[DD-PBE0 on HSE06 geometries] diamond cubic Si (Fd-3m), Au on Si's site next to Se on Si's site, charge 0, spin 1/2, about Cs symmetry (remark: sensitive to the k-mesh): sum of Au atomic spin populations = 0.19 electrons, sum of Se atomic spin populations = 0.01 electrons, sum of Si atomic spin populations = 0.80 electrons